DFT results

KNa2TlBr3Cl in Pm was studied in TASK, where its CBM effective mass equals 0.87 m_0.
Within HSE06, In4NP2Sb in P3m1 is found to have a Debye temperature derived from elastic moduli of 256.8 K.
Within r²SCAN, Ti2Se in P63/mmc (on the lattice of Ti2S) is found to have a nearest-neighbor distance averaged over all atoms of 2.515 angstrom and a ⟨d⟩ from the Se site to its 6 NNs of 2.515 angstrom.
NaBiS2 in R-3m was studied in HSE06, where its average volume per atom equals 23.9 Å³ per atom.
CaSiF6 in Fm-3m was studied in AM05, where its static εr equals 4.5.
GaAl3P3Sb in Pmm2 was studied in HSE06, where its calculated band gap equals 1.37 eV.
PbLaAgSeTe2 in Cmcm was studied in WC (remark: doubtful: it includes the strain energy of another functional's geometry), where its ΔHf equals -0.86 eV per atom.
ZrMo2N3 in P-6m2 was studied in r²SCAN, where its ΔHf equals -0.75 eV per atom.
Li3SbSe2Te2 in Cmm2 was studied in HISS, where its Debye temperature derived from elastic moduli equals 117.2 K.
Within r²SCAN+SOC, YRhIn2 in Cmcm (+1.6% (100) biaxial strain, out-of-plane dimension fixed) is found to have an average DOS within approximately ±0.2 eV of the Fermi level of 0.538 states/eV per atom, a strain-induced change in total energy of 6.591 meV/atom and a half-trace of the in-plane stress tensor (compression negative) of 2.913 GPa.
half-Heusler TiPtGe in F-43m (+3% biaxial strain in the (110) plane) was studied in PBEsol, where its static εr equals 25.6.
Within MS-B86bl, GaSb in C2/m is found to have an average DOS within approximately ±0.4 eV of the Fermi level of 0.056 states/eV per atom.
Within PET-MAD-S 1.6 (machine-learned potential), AuInAt4 in I-4 is found to have a softest optical mode frequency at q = 0 (negative if unstable) of 15.35 cm⁻¹.
LaPd2Al3 in P6/mmm was studied in r²SCAN+rVV10, where its average DOS within approximately ±0.2 eV of the Fermi level equals 0.426 states/eV per atom.
CsPbInCl6 in P312 was studied in HSE06, where its calculated band gap equals 4.59 eV.
Cd3Zn3S4Se2 in P3m1 was studied in LDA, where its CBM effective mass equals 0.11 m_0.